First-principles data

| Crystal | Symmetry | Method | Result |
|---|---|---|---|
| In4MgRu | #140 | r²SCAN | Fermi-level DOS projected onto Ru 4d orbitals (per eV per Ru atom) 1.08; Fermi-level DOS projected onto In 5s orbitals (per eV per In atom) 0.10; Fermi-level DOS projected onto In 5p orbitals (per eV per In atom) 0.46 |
| Co4Ga5Ti | #123 | r²SCAN | Fermi-level DOS projected onto Ti 3d orbitals (per eV per Ti atom) 1.12; Fermi-level DOS projected onto Co 3d orbitals (per eV per Co atom) 0.60; Fermi-level DOS projected onto Ga 4s orbitals (per eV per Ga atom) 0.013; Fermi-level DOS projected onto Ga 4p orbitals (per eV per Ga atom) 0.13 |